DFT results

formula & space group & functional & volume [Å3/atom] \\
\hline
rhombohedral AgAs$_{4}$BrO$_{6}$ & #160 & rev-vdW-DF2 & 17.6 \\
tetragonal Ac$_{2}$CoNiO$_{6}$ & #87 & r2SCAN+U & 12.2 \\
tetragonal GeO$_{4}$V & #109 & GGA-PBE & 9.9 \\
tetragonal Cl$_{2}$MnORb & #140 & r2SCAN+U & 20.9 \\
orthorhombic As$_{2}$Rb$_{2}$Si & #72 & r²SCAN & 32.5 \\
rhombohedral Fe$_{2}$NiO$_{6}$Ti & #146 & r²SCAN & 10.0 \\
tetragonal Be$_{3}$Rh$_{2}$ & #139 & r²SCAN & 10.1 \\
monoclinic CrNiO$_{8}$P$_{2}$ & #12 & r²SCAN & 10.3 \\